Computed values

## MgNi₂Pd₅ in P4/mmm, double counting: fixed, bands: pbesol, kelvin: 600
PBEsol+DMFT at 600 K with a fixed double counting results
magnetic-ion PDOS normalized to the total DOS at the poorer DMFT gap edge (0 when the gap is absent or determined by a wide band): 0.00 %